Calculated properties

| crystal | case | theory | remark | isotropic part of the ¹³⁹La hyperfine tensor [MHz] | lanthanum-139 axial hyperfine parameter b (with A∥ = a + 2b) [MHz] |
|---|---|---|---|---|---|
| A-La$_{2}$O$_{3}$ | Sc-for-La substitution, charge -1, spin 1/2, about Cs symmetry, nucleus: La with 7 O at 2.36 to 2.84 Å, 5.34 Å from the atom with the most spin | DD-PBE0 on HSE06 geometries | hardly checked against measurements for such a metal; the cell is far too small for this state; the orbital term is left out, and may be large; the isotropic part lacks core polarization | -10.4 | 3.72 |